Simulation summary

RPBE//rev-vdW-DF2 predicts that SiH3SiH2 on (CH3)3CN/Mo(110) at a precoverage of 1.7 (CH3)3CN/nm² (surface cell area 1.75 nm²) (remark: the same calculation in rev-vdW-DF2 missed its lab check on clean surfaces) has a formation energy with SiH4(g) and H2(g) as reference states of -1.59 eV.

DFT-r2SCAN gives an interstitial H atom near the interface of Al2O3 with GaN(0001) (4.6 Å into the amorphous Al2O3 from interface 2, the N face, (000-1), of GaN against Al2O3, bonded to 1 O at charge +1, bonded to 1 Al at charge -1, Fermi level at the VBM of GaN, against H2 molecules) (remark: one site in one model; not checked against measurements) a defect formation energy in charge state 0 of 2.33 eV and a defect formation energy in charge state -1 of 2.94 eV.

HISS gives N on O's site in amorphous InGaZnO4 (cooled at 3 K/ps) (at an O site originally bonded to Zn at 1.96 Å, Ga at 2.02 Å, In at 2.19 Å, In at 2.26 Å, Fermi level at the conduction band minimum, against ½N2 and ½O2) (remark: a learned potential made the glass; not checked against measurements, and a related check on crystals missed; one site in one model) a formation energy in charge state +1 of 6.23 eV and a formation energy in charge state -1 of 3.51 eV.

optB88-vdW//rev-vdW-DF2 gives COH adsorbed on Si-terminated CoSi2(111) (remark: the same calculation in rev-vdW-DF2 missed its lab check) a ΔEf (vs. CH4(g), H2O(g), H2(g)) of 2.24 eV.